DFT results

We ran BEEF-vdW on the (100) surface of tetragonal intermetallic Nb2Ir2In (P4/mbm) (11.5 Å slab) and found that its density of states within about 0.2 eV of the Fermi energy is 0.852 states/eV per atom. When a (0001) thin film of intermetallic Rh2Pd3 (~11 Å slab cut parallel to {111} of the cubic parent structure, with Cu occupying the outermost Rh sites) is calculated with LDA, the density of states within about 0.2 eV of the Fermi energy is 1.143 states/eV per atom. When the (100) surface of AuSnSb2 (Cmmm) (5.9 Å film) is calculated with WC (remark: doubtful), the density of states within about 0.2 eV of the Fermi energy is 0.498 states/eV per atom. We ran PBEsol+SOC on the (110) surface of NiAu2 (I4/mmm) (4.0 Å film) and found that its density of states within about 0.2 eV of the Fermi energy is 1.440 states/eV per atom, its maximum spin magnetic moment on a single atom is 0.471 μ_B and its maximum absolute m_orb over all atomic sites is 0.091 μ_B. We ran PBEsol on a (001) thin film of intermetallic Ca3Mg2In2 (~10 Å thick, indexed on the ordered crystal's axes, outermost Ca replaced by Li) and found that its density of states within about 0.2 eV of the Fermi energy is 0.669 states/eV per atom. When the (110) surface of cubic intermetallic Hf2RuRh (Fm-3m) (9.1 Å slab) is calculated with r2SCAN, the density of states within about 0.2 eV of the Fermi energy is 0.504 states/eV per atom. When a (110) thin film of intermetallic Nb3Au2 (t ≈ 10 Å, outermost Nb atoms replaced with Ta) is calculated with HSE06, the density of states within about 0.2 eV of the Fermi energy is 0.507 states/eV per atom. When orthorhombic BaCoSi2 (barium cobalt silicide) (Pmmn) is calculated with rev-vdW-DF2, the density of states within about 0.2 eV of the Fermi energy is 0.547 states/eV per atom.